Relaxed structures from a DFT study of the aqueous cleavage of the Al-P bond of Al(OH)2(H2O)-PH2 (a cluster model of AlP) by acid hydrolysis with H3O⁺; 3 further explicit waters, hydrolysis

They can include metastable forms and fragments. Learned potentials proposed many of the starting structures.

The reactants' complex (1 Al, 15 H, 7 O and 1 P atoms, charge +1, singlet), relaxed in B3LYP-D4 in a continuum of water:
24
pbc="F F F"
O -1.733 -1.526 0.57
Al -1.388 -0.798 -0.98
O -1.395 1.019 -0.691
O 0.375 -1.243 -1.195
P -2.727 -1.28 -2.837
O -0.102 1.89 1.266
O -0.026 -0.594 2.429
O 2.518 1.957 0.345
O 2.012 -0.759 0.622
H -2.651 -1.528 0.877
H -1.367 1.639 -1.437
H 1.103 -1.037 -0.446
H 0.792 -1.19 -2.07
H -1.858 -0.639 -3.765
H -2.165 -2.573 -3.036
H -0.07 1.088 1.843
H -0.848 1.428 0.12
H 0.828 2.016 0.965
H -0.718 -1.015 1.849
H -0.152 -0.942 3.324
H 2.661 2.288 -0.556
H 3.211 2.372 0.883
H 2.292 0.18 0.516
H 1.408 -0.752 1.404

The products' complex (1 Al, 15 H, 7 O and 1 P atoms, charge +1, singlet), relaxed in B3LYP-D4 in a continuum of water:
24
pbc="F F F"
O -2.868 0.192 -0.005
Al -1.189 0.299 -0.374
O -0.34 1.816 -0.435
O -0.223 -0.762 0.743
P -1.488 -1.075 3.744
O 1.193 -0.154 -3.224
O -0.997 -0.47 -2.018
O 2.189 1.336 -1.202
O 2.316 -0.664 0.626
H 2.773 2.108 -1.247
H -0.751 2.556 -0.902
H 0.811 -0.763 0.727
H 2.7 -1.462 0.232
H -2.22 -2.228 4.117
H -2.479 -0.132 4.113
H -0.11 -0.355 -2.56
H 1.683 0.44 -2.598
H 1.095 0.351 -4.047
H -3.183 0.468 0.866
H -1.378 -1.342 -2.213
H 1.294 1.663 -0.906
H 2.437 0.054 -0.047
H -0.541 -0.898 1.673
H -0.725 -0.978 4.934

An intermediate (1 Al, 15 H, 7 O and 1 P atoms, charge +1, singlet), relaxed in B3LYP-D4 in a continuum of water:
24
pbc="F F F"
O -1.159 1.043 -0.244
Al -1.088 -0.706 -0.068
O -2.461 -1.77 0.055
O 0.579 -1.324 0.476
P -1.457 -0.447 2.625
O 1.555 0.083 -2.657
O -0.626 -1.073 -1.884
O 1.29 1.996 -0.735
O 2.265 0.414 1.221
H 0.332 1.767 -0.563
H -2.717 -2.264 -0.737
H 1.279 -0.642 0.829
H 1.045 -1.963 -0.088
H -1.457 -1.641 3.381
H -2.665 0.104 3.106
H -1.326 -0.98 -2.55
H 1.536 0.437 -3.56
H 1.565 0.873 -2.061
H -1.576 1.567 0.454
H 0.214 -0.63 -2.257
H 1.335 2.956 -0.857
H 2.021 1.139 0.589
H 2.073 0.76 2.107
H -0.558 0.3 3.417
